Simulation summary

* Sr<sub>2</sub>LuBiO<sub>6</sub> (No. 12), -0.8% biaxial strain parallel to (010): DFT (r2SCAN) electron band mass 0.50 m₀
* monoclinic FeNaP₂Ru (C2, monoclinic): LAK (remark: doubtful: it includes the strain energy of another functional's geometry) energy relative to the I-4m2 ordering -13.47 meV per atom